Crystal; Symmetry; Theory; Result
RbSb₂S₄; #2; r²SCAN+SOC; "valence-band spin splitting 0.00 meV; k-linear spin-splitting coefficient of the valence band 0.00 eV Å; spin-splitting energy ΔE (CB) 0.00 meV; CB spin-splitting coefficient α 0.00 eV Å"
ZnScAlO₄ (zinc scandium aluminum oxide); #74; r²SCAN+SOC; "valence-band spin splitting 0.00 meV; k-linear spin-splitting coefficient of the valence band 0.00 eV Å; spin-splitting energy ΔE (CB) 0.00 meV; CB spin-splitting coefficient α 0.00 eV Å"
C12H44Cl12In2N6O4; P-1; r²SCAN+SOC; "valence-band spin splitting 0.00 meV; k-linear spin-splitting coefficient of the valence band 0.00 eV Å; spin-splitting energy ΔE (CB) 0.00 meV; CB spin-splitting coefficient α 0.00 eV Å"
C₂₄H₂₃NO₅S; #1; r²SCAN+SOC; "valence-band spin splitting 0.00 meV; spin-splitting energy ΔE (CB) 0.00 meV"
K5HCl4; R-3m; r²SCAN+SOC; "valence-band spin splitting 0.00 meV; k-linear spin-splitting coefficient of the valence band 0.00 eV Å; spin-splitting energy ΔE (CB) 0.00 meV; CB spin-splitting coefficient α 0.00 eV Å"
CsAgAc₂F₈ (cesium silver actinium fluoride); #10; r²SCAN+SOC; "valence-band spin splitting 0.00 meV; k-linear spin-splitting coefficient of the valence band 0.00 eV Å; spin-splitting energy ΔE (CB) 0.00 meV; CB spin-splitting coefficient α 0.00 eV Å"
CsPH; #1; r²SCAN+SOC; "valence-band spin splitting 3 meV; spin-splitting energy ΔE (CB) 2 meV"
FrBiSe2; R-3m; r²SCAN+SOC; "valence-band spin splitting 0.00 meV; k-linear spin-splitting coefficient of the valence band 0.00 eV Å; spin-splitting energy ΔE (CB) 0.00 meV; CB spin-splitting coefficient α 0.00 eV Å"
C₆N₂Se₂S₂Cl₂; #14; r²SCAN+SOC; "valence-band spin splitting 0.00 meV; k-linear spin-splitting coefficient of the valence band 0.00 eV Å; spin-splitting energy ΔE (CB) 0.00 meV; CB spin-splitting coefficient α 0.00 eV Å"
SrCaMo₂O₈ (strontium calcium molybdenum oxide); #119; r²SCAN+SOC; "valence-band spin splitting 0.00 meV; spin-splitting energy ΔE (CB) 0.00 meV"
Tl5SbSe4; C2/m; r²SCAN+SOC; "valence-band spin splitting 0.00 meV; k-linear spin-splitting coefficient of the valence band 0.00 eV Å; spin-splitting energy ΔE (CB) 0.00 meV; CB spin-splitting coefficient α 0.00 eV Å"
BiSc₃B₄O₁₂; #155; r²SCAN+SOC; "valence-band spin splitting 0.00 meV; spin-splitting energy ΔE (CB) 150 meV"
MoScO₄F; #12; r²SCAN+SOC; "valence-band spin splitting 0.00 meV; k-linear spin-splitting coefficient of the valence band 0.00 eV Å; spin-splitting energy ΔE (CB) 0.00 meV; CB spin-splitting coefficient α 0.00 eV Å"
In₂HfI₆ (indium hafnium iodide); #148; r²SCAN+SOC; "valence-band spin splitting 0.00 meV; k-linear spin-splitting coefficient of the valence band 0.00 eV Å; conduction-band spin-orbit splitting ΔSO 0.26 eV; spin-splitting energy ΔE (CB) 0.00 meV; CB spin-splitting coefficient α 0.00 eV Å"
C4H16I4N2O2Sn; P21/c; r²SCAN+SOC; "valence-band spin splitting 0.00 meV; k-linear spin-splitting coefficient of the valence band 0.00 eV Å; spin-splitting energy ΔE (CB) 0.00 meV; CB spin-splitting coefficient α 0.00 eV Å"
KSbP₂S₆; #4; r²SCAN+SOC; "valence-band spin splitting 0.00 meV; k-linear spin-splitting coefficient of the valence band 0.06 eV Å; spin-splitting energy ΔE (CB) 93 meV"
Tl₅LaSe₄ (thallium lanthanum selenide); #12; r²SCAN+SOC; "valence-band spin splitting 0.00 meV; k-linear spin-splitting coefficient of the valence band 0.00 eV Å; spin-splitting energy ΔE (CB) 0.00 meV; CB spin-splitting coefficient α 0.00 eV Å"
RbLiZnBr₄ (rubidium lithium zinc bromide); #11; r²SCAN+SOC; "valence-band spin splitting 0.00 meV; k-linear spin-splitting coefficient of the valence band 0.00 eV Å; spin-splitting energy ΔE (CB) 0.00 meV; CB spin-splitting coefficient α 0.00 eV Å"
Ba₂YTaS₆ (barium yttrium tantalum sulfide); #166; r²SCAN+SOC; "valence-band spin splitting 0.00 meV; k-linear spin-splitting coefficient of the valence band 0.00 eV Å; spin-splitting energy ΔE (CB) 0.00 meV; CB spin-splitting coefficient α 0.00 eV Å"
C₆H₄Br₂S₃; #14; r²SCAN+SOC; "valence-band spin splitting 0.00 meV; k-linear spin-splitting coefficient of the valence band 0.00 eV Å; spin-splitting energy ΔE (CB) 0.00 meV; CB spin-splitting coefficient α 0.00 eV Å"
CsCO3; P21/c; r²SCAN+SOC; "valence-band spin splitting 0.00 meV; k-linear spin-splitting coefficient of the valence band 0.00 eV Å; spin-splitting energy ΔE (CB) 0.00 meV; CB spin-splitting coefficient α 0.00 eV Å"
Rb3CuHg2Cl8; P-3m1; r²SCAN+SOC; "valence-band spin splitting 0.00 meV; k-linear spin-splitting coefficient of the valence band 0.00 eV Å; spin-splitting energy ΔE (CB) 0.00 meV; CB spin-splitting coefficient α 0.00 eV Å"
PbWO4I; C2/m; r²SCAN+SOC; "valence-band spin splitting 0.00 meV; k-linear spin-splitting coefficient of the valence band 0.00 eV Å; spin-splitting energy ΔE (CB) 0.00 meV; CB spin-splitting coefficient α 0.00 eV Å"
Sr5Al3F19; I4/m; r²SCAN+SOC; "valence-band spin splitting 0.00 meV; k-linear spin-splitting coefficient of the valence band 0.00 eV Å; spin-splitting energy ΔE (CB) 0.00 meV; CB spin-splitting coefficient α 0.00 eV Å"
NaCdInBr₆ (sodium cadmium indium bromide); #149; r²SCAN+SOC; "valence-band spin splitting 57 meV; k-linear spin-splitting coefficient of the valence band 0.25 eV Å; spin-splitting energy ΔE (CB) 0.00 meV"
zircon-type ThGeO₄; -; r²SCAN+SOC; "valence-band spin splitting 0.00 meV; k-linear spin-splitting coefficient of the valence band 0.00 eV Å; spin-splitting energy ΔE (CB) 0.00 meV; CB spin-splitting coefficient α 0.00 eV Å"
CdCePN; #166; r²SCAN+SOC; "valence-band spin splitting 0.00 meV; k-linear spin-splitting coefficient of the valence band 0.00 eV Å; spin-splitting energy ΔE (CB) 0.00 meV; CB spin-splitting coefficient α 0.00 eV Å"
UOBr₄; #87; r²SCAN+SOC; "valence-band spin splitting 0.00 meV; k-linear spin-splitting coefficient of the valence band 0.00 eV Å; spin-splitting energy ΔE (CB) 0.00 meV; CB spin-splitting coefficient α 0.00 eV Å"
AgSCl; #8; r²SCAN+SOC; "valence-band spin splitting 13 meV; k-linear spin-splitting coefficient of the valence band 0.14 eV Å; spin-splitting energy ΔE (CB) 54 meV"
C₁₈H₂₆N₄O₁₂Zn; #2; r²SCAN+SOC; "valence-band spin splitting 0.00 meV; k-linear spin-splitting coefficient of the valence band 0.00 eV Å; spin-splitting energy ΔE (CB) 0.00 meV; CB spin-splitting coefficient α 0.00 eV Å"
TlSbSe₂; #11; r²SCAN+SOC; "valence-band spin splitting 0.00 meV; k-linear spin-splitting coefficient of the valence band 0.00 eV Å; spin-splitting energy ΔE (CB) 0.00 meV; CB spin-splitting coefficient α 0.00 eV Å"
CaGeO₃; #15; r²SCAN+SOC; "valence-band spin splitting 0.00 meV; k-linear spin-splitting coefficient of the valence band 0.00 eV Å; spin-splitting energy ΔE (CB) 0.00 meV; CB spin-splitting coefficient α 0.00 eV Å"